Computed values

Formula  Case  Functional  IP [eV]
c-boron nitride  (110) surface plane, film thickness 9.0 Å  DFT (PBEsol)  6.69